First-principles data

According to DFT-r2SCAN, orthorhombic intermetallic NbCo in Cmcm has a Nb 4d partial density of states at the Fermi level per eV per Nb atom of 0.46 and a Co 3d partial density of states at the Fermi level per eV per Co atom of 0.28. According to DFT-r2SCAN, tetragonal Sc5AsP4 in I4/m has a Sc 3d partial density of states at the Fermi level per eV per Sc atom of 0.12, an As 4s partial density of states at the Fermi level per eV per As atom of 0.00, an As 4p partial density of states at the Fermi level per eV per As atom of 0.089 and a P 3p partial density of states at the Fermi level per eV per P atom of 0.075. According to DFT-r2SCAN, triclinic intermetallic In5Ga2Sn in P-1 has an In 5s partial density of states at the Fermi level per eV per In atom of 0.097, an In 5p partial density of states at the Fermi level per eV per In atom of 0.28, a Ga 4s partial density of states at the Fermi level per eV per Ga atom of 0.078, a Ga 4p partial density of states at the Fermi level per eV per Ga atom of 0.31, a Sn 5s partial density of states at the Fermi level per eV per Sn atom of 0.062 and a Sn 5p partial density of states at the Fermi level per eV per Sn atom of 0.49. According to DFT-r2SCAN, MgZn2Ga8 in C2/m has a Zn 3d partial density of states at the Fermi level per eV per Zn atom of 0.010, a Ga 4s partial density of states at the Fermi level per eV per Ga atom of 0.11 and a Ga 4p partial density of states at the Fermi level per eV per Ga atom of 0.30. At the DFT-r2SCAN level, monoclinic hafnium tantalum carbide (HfTa5C4) in C2/m shows a Hf 5d partial density of states at the Fermi level per eV per Hf atom of 0.18, a Ta 5d partial density of states at the Fermi level per eV per Ta atom of 0.43 and a C 2p partial density of states at the Fermi level per eV per C atom of 0.070. According to r2SCAN+rVV10, monoclinic scandium telluride (Sc3Te4) in C2/m has a Sc 3d partial density of states at the Fermi level per eV per Sc atom of 0.66, a Te 5s partial density of states at the Fermi level per eV per Te atom of 0.002 and a Te 5p partial density of states at the Fermi level per eV per Te atom of 0.048. At the DFT-r2SCAN level, monoclinic intermetallic Y3Pd2Pt in P2_1/m shows an Y 4d partial density of states at the Fermi level per eV per Y atom of 0.79, a Pd 4d partial density of states at the Fermi level per eV per Pd atom of 0.10 and a Pt 5d partial density of states at the Fermi level per eV per Pt atom of 0.11. At the r2SCAN+U level, trigonal strontium manganese rhodium oxide (Sr3Mn2RhO9) in P-3m1 shows a Sr 4d partial density of states at the Fermi level per eV per Sr atom of 0.025, a Mn 3d partial density of states at the Fermi level per eV per Mn atom of 0.30, a Rh 4d partial density of states at the Fermi level per eV per Rh atom of 1.38 and an O 2p partial density of states at the Fermi level per eV per O atom of 0.17. According to DFT-r2SCAN, Rh3BiH in Pm-3m has a Rh 4d partial density of states at the Fermi level per eV per Rh atom of 0.98, a Bi 6s partial density of states at the Fermi level per eV per Bi atom of 0.018, a Bi 6p partial density of states at the Fermi level per eV per Bi atom of 0.034 and a H 1s partial density of states at the Fermi level per eV per H atom of 0.001. According to DFT-r2SCAN, Cs2AgF4 in I4/mmm has an Ag 4d partial density of states at the Fermi level per eV per Ag atom of 0.46 and a F 2p partial density of states at the Fermi level per eV per F atom of 0.079. At the DFT-r2SCAN level, monoclinic intermetallic BaMg11Au in C2/m shows a Ba 5d partial density of states at the Fermi level per eV per Ba atom of 1.35 and an Au 5d partial density of states at the Fermi level per eV per Au atom of 0.050. At the DFT-r2SCAN level, tetragonal intermetallic WPt9In2 in P4/mmm shows a W 5d partial density of states at the Fermi level per eV per W atom of 1.18, a Pt 5d partial density of states at the Fermi level per eV per Pt atom of 0.36, an In 5s partial density of states at the Fermi level per eV per In atom of 0.016 and an In 5p partial density of states at the Fermi level per eV per In atom of 0.095. At the DFT-r2SCAN level, monoclinic AgY4Se2S in P2/m shows an Ag 4d partial density of states at the Fermi level per eV per Ag atom of 0.050, an Y 4d partial density of states at the Fermi level per eV per Y atom of 0.93, a Se 4p partial density of states at the Fermi level per eV per Se atom of 0.12 and a S 3p partial density of states at the Fermi level per eV per S atom of 0.069. At the DFT-r2SCAN level, trigonal intermetallic Mg6Rh2Au in P-3m1 shows a Rh 4d partial density of states at the Fermi level per eV per Rh atom of 0.69 and an Au 5d partial density of states at the Fermi level per eV per Au atom of 0.068. At the DFT-r2SCAN level, tetragonal intermetallic TiCu4ZnIn2 in P4/mmm shows a Ti 3d partial density of states at the Fermi level per eV per Ti atom of 1.15, a Cu 3d partial density of states at the Fermi level per eV per Cu atom of 0.079, a Zn 3d partial density of states at the Fermi level per eV per Zn atom of 0.005, an In 5s partial density of states at the Fermi level per eV per In atom of 0.026 and an In 5p partial density of states at the Fermi level per eV per In atom of 0.21. At the DFT-r2SCAN level, monoclinic intermetallic Hf2Zr8Ti in C2/m shows a Hf 5d partial density of states at the Fermi level per eV per Hf atom of 0.91, a Zr 4d partial density of states at the Fermi level per eV per Zr atom of 0.97 and a Ti 3d partial density of states at the Fermi level per eV per Ti atom of 0.56. At the DFT-r2SCAN level, tetragonal intermetallic Ni3CuBe2 in P4/mmm shows a Ni 3d partial density of states at the Fermi level per eV per Ni atom of 0.39 and a Cu 3d partial density of states at the Fermi level per eV per Cu atom of 0.15. At the DFT-r2SCAN level, Nb2Mo8Mn in C2/m shows a Nb 4d partial density of states at the Fermi level per eV per Nb atom of 0.48, a Mo 4d partial density of states at the Fermi level per eV per Mo atom of 0.56 and a Mn 3d partial density of states at the Fermi level per eV per Mn atom of 0.75. According to DFT-r2SCAN, Hf8MnCo2 in C2/m has a Hf 5d partial density of states at the Fermi level per eV per Hf atom of 0.62, a Mn 3d partial density of states at the Fermi level per eV per Mn atom of 0.49 and a Co 3d partial density of states at the Fermi level per eV per Co atom of 0.57. At the DFT-r2SCAN level, cubic rubidium silver zinc fluoride (Rb4AgZn3F12) in Im-3m shows an Ag 4d partial density of states at the Fermi level per eV per Ag atom of 2.52, a Zn 3d partial density of states at the Fermi level per eV per Zn atom of 0.10 and a F 2p partial density of states at the Fermi level per eV per F atom of 0.15. According to r2SCAN+rVV10, rhombohedral yttrium zinc telluride (Y2ZnTe) in R-3m has an Y 4d partial density of states at the Fermi level per eV per Y atom of 0.95, a Zn 3d partial density of states at the Fermi level per eV per Zn atom of 0.012, a Te 5s partial density of states at the Fermi level per eV per Te atom of 0.010 and a Te 5p partial density of states at the Fermi level per eV per Te atom of 0.10. According to DFT-r2SCAN, rhombohedral intermetallic MgRh4Zn2Sn in R-3m has a Rh 4d partial density of states at the Fermi level per eV per Rh atom of 0.44, a Zn 3d partial density of states at the Fermi level per eV per Zn atom of 0.011, a Sn 5s partial density of states at the Fermi level per eV per Sn atom of 0.026 and a Sn 5p partial density of states at the Fermi level per eV per Sn atom of 0.16. According to DFT-r2SCAN, monoclinic intermetallic Ba2AlSn2 in C2/m has a Ba 5d partial density of states at the Fermi level per eV per Ba atom of 0.48, an Al 3p partial density of states at the Fermi level per eV per Al atom of 0.33, a Sn 5s partial density of states at the Fermi level per eV per Sn atom of 0.020 and a Sn 5p partial density of states at the Fermi level per eV per Sn atom of 0.39. At the DFT-r2SCAN level, orthorhombic intermetallic CaIrGa4 in Pmma shows a Ca 3d partial density of states at the Fermi level per eV per Ca atom of 0.16, an Ir 5d partial density of states at the Fermi level per eV per Ir atom of 0.22, a Ga 4s partial density of states at the Fermi level per eV per Ga atom of 0.022 and a Ga 4p partial density of states at the Fermi level per eV per Ga atom of 0.19. At the DFT-r2SCAN level, tetragonal intermetallic Sc5Co4Rh in P4/mmm shows a Sc 3d partial density of states at the Fermi level per eV per Sc atom of 0.24, a Co 3d partial density of states at the Fermi level per eV per Co atom of 0.12 and a Rh 4d partial density of states at the Fermi level per eV per Rh atom of 0.17. According to DFT-r2SCAN, hexagonal intermetallic Co2Al5 in P6_3/mmc has a Co 3d partial density of states at the Fermi level per eV per Co atom of 0.21 and an Al 3p partial density of states at the Fermi level per eV per Al atom of 0.066. At the DFT-r2SCAN level, tetragonal cobalt nickel silicide (Co2NiSi) in I-4m2 shows a Co 3d partial density of states at the Fermi level per eV per Co atom of 1.02, a Ni 3d partial density of states at the Fermi level per eV per Ni atom of 0.39 and a Si 3p partial density of states at the Fermi level per eV per Si atom of 0.26. According to r2SCAN+rVV10, rhombohedral lanthanum iridium bromide (La2IrBr) in R-3m has a La 5d partial density of states at the Fermi level per eV per La atom of 0.43, a La 4f partial density of states at the Fermi level per eV per La atom of 0.048, an Ir 5d partial density of states at the Fermi level per eV per Ir atom of 0.046 and a Br 4p partial density of states at the Fermi level per eV per Br atom of 0.017. At the DFT-r2SCAN level, orthorhombic intermetallic Sr6In5Al in Cmmm shows a Sr 4d partial density of states at the Fermi level per eV per Sr atom of 0.38, an In 5s partial density of states at the Fermi level per eV per In atom of 0.047, an In 5p partial density of states at the Fermi level per eV per In atom of 0.55 and an Al 3p partial density of states at the Fermi level per eV per Al atom of 0.60. At the DFT-r2SCAN level, cubic intermetallic Sc2OsPt in Fm-3m shows a Sc 3d partial density of states at the Fermi level per eV per Sc atom of 0.11, an Os 5d partial density of states at the Fermi level per eV per Os atom of 0.23 and a Pt 5d partial density of states at the Fermi level per eV per Pt atom of 0.20. According to DFT-r2SCAN, orthorhombic intermetallic La3Ni3Cu in Cmcm has a La 5d partial density of states at the Fermi level per eV per La atom of 0.81, a La 4f partial density of states at the Fermi level per eV per La atom of 0.083, a Ni 3d partial density of states at the Fermi level per eV per Ni atom of 0.40 and a Cu 3d partial density of states at the Fermi level per eV per Cu atom of 0.091. According to DFT-r2SCAN, Sc3NiCu2Zn3 in P-62m has a Sc 3d partial density of states at the Fermi level per eV per Sc atom of 1.18, a Ni 3d partial density of states at the Fermi level per eV per Ni atom of 0.61, a Cu 3d partial density of states at the Fermi level per eV per Cu atom of 0.092 and a Zn 3d partial density of states at the Fermi level per eV per Zn atom of 0.013.